First-principles data

harmonic transition-state theory on r2SCAN+rVV10//rev-vdW-DF2 run on *MoO2Cl2 → *MoOCl2 + *O on Mo(110) predosed with oxygen to 6.2 atoms nm⁻², 1.12 nm² cell (remark: the same calculation in rev-vdW-DF2 missed its lab check on clean surfaces' barriers; the layer rearranges into a higher form than its reference, and a lower one may exist; an adsorbed state may be short-lived; it may split as it lands) finished: lg(k_fwd/s⁻¹) at 200 °C = 5.6, lg(k_fwd/s⁻¹) at 300 °C = 6.9, lg(k_fwd/s⁻¹) at 400 °C = 7.9
LAK on r2SCAN geometries run on amorphous InGaZnO4 (cooled at 270 K/ps), O atom (bonded to 3 In and 1 Zn; 2.57 Å from the defect) at interstitial H (charge -1; as H on metal; nearest metals Ga at 1.5 Å, Zn at 2.5 Å, In at 2.6 Å, Zn at 2.9 Å and In at 3.3 Å) (remark: such values missed their lab check; a learned potential made the glass; usually not the lowest form at this charge; the sign means little, as η is near 1) finished: ¹⁷O quadrupolar coupling constant C_Q = -2.61 MHz